Calculated properties

[hybrid DFT (HSE06)] 4H-SiC, complex of Mg replacing Si and a C-on-Si antisite, 4H polytype, charge 0, spin 1, on the hexagonal site of Si and the quasi-cubic site of Si, about C1 symmetry, nucleus: C with 3 Si at 1.82 to 1.83 Å and 1 Mg at 2.09 Å, 3.12 Å from the atom with the most spin (remark: the ground state is unsure): isotropic HFCC for ¹³C = 7.59 MHz, dipolar ¹³C hyperfine coupling constant T (A∥ = a_iso + 2T) = 7.50 MHz, net unpaired spin inside the atomic Voronoi polyhedron = 0.151 electrons, spin-up minus spin-down s occupation in the atom's PAW sphere = 0.005 electrons, site-projected net spin of p character (PAW sphere) = 0.086 electrons
[DD-PBE0 on HSE06 geometries] C [Fd3̄m], complex of a Sn substitutional and a Mg substitutional, charge +2, spin 1, about C3v symmetry, nucleus: C with 3 C at 1.50 to 1.51 Å and 1 Sn at 2.01 Å, with the most spin, mean of 3 alike (remark: probably depends on the cell's size): isotropic HFCC for ¹³C = 16.5 MHz, dipolar ¹³C hyperfine coupling constant T (A∥ = a_iso + 2T) = 12.9 MHz, net unpaired spin inside the atomic Voronoi polyhedron = 0.214 electrons
[DD-PBE0 on HSE06 geometries] β-Ga₂O₃ [C2/m], complex of an interstitial Li atom and C replacing O, charge 0, spin 1/2, on the O site with 4 Ga at a mean 2.01 Å, about C1 symmetry, nucleus: C with 4 Ga at 1.92 to 2.23 Å and 1 Li at 2.17 Å, part of the defect and with the most spin (remark: this charge is never the stable one): isotropic HFCC for ¹³C = 44.0 MHz, dipolar ¹³C hyperfine coupling constant T (A∥ = a_iso + 2T) = 59.4 MHz, net unpaired spin inside the atomic Voronoi polyhedron = 0.682 electrons
[PBEsol on HSE06 geometries] h-BN [P6₃/mmc], complex of a missing N atom and C replacing N, at the measured lattice, charge +1, spin 1/2, about Cs symmetry, nucleus: C with 3 B at 1.51 to 1.54 Å, part of the defect and with the most spin: isotropic HFCC for ¹³C = 21.6 MHz, dipolar ¹³C hyperfine coupling constant T (A∥ = a_iso + 2T) = 43.6 MHz, net unpaired spin inside the atomic Voronoi polyhedron = 0.484 electrons